Calculated properties

Q: What does DFT-PBEsol give for CsY2TlS4 in P-6m2 (remark: without LO-TO splitting)?
A: The highest-frequency Γ mode without LO–TO splitting is 304 cm-1.